DFT results

formula & system & method & remark & result \\
\hline
(110)-oriented silicon in which every top surface atom carries one F atom & etch step (*Si)SiF3 + H2O(g) → *SiH + SiF3(OH)(g) (H2O breaking the last Si-Si back bond; once the site has reacted with 2 F2), 1.25 nm² surface cell & RPBE//r2SCAN+rVV10 & not checked against measurements; may include the relief of strain in an etched pit & reaction energy ΔE$_{r}$ (free reactants → free products) -3.28 eV; energy change on forming the adsorbed products from the separated reactants -3.08 eV; desorption energy E$_{des}$ of the volatile product -0.20 eV \\
luzonite Ga$_{3}$AlAs$_{4}$ & Rh-on-Ga substitution, alloy with ordered site occupancies & DFT (r2SCAN) & - & shortest Rh–As bond length, q = +2 2.39 Å; Rh off-site displacement, q = +2 0.02 Å; shortest Rh–As bond length, q = +1 2.40 Å; Rh off-site displacement, q = +1 0.09 Å; shortest Rh–As bond length, q = -2 2.40 Å; Rh off-site displacement, q = -2 0.20 Å \\